Simulation summary

BaSrAl$_{4}$O$_{8}$ (barium strontium aluminum oxide) [P1, No. 1] / GAM / bulk modulus B: 84 GPa
CdSbO$_{3}$ [R3, No. 146] / SevenNet-l3i5 (machine-learned potential) / bulk modulus B: 103 GPa
TaW3GeSi7 [P4mm] / SevenNet-l3i5 (machine-learned potential) / bulk modulus B: 214 GPa
CaMgLa$_{2}$ intermetallic [P4mm, No. 99] / PBEsol / bulk modulus B: 25 GPa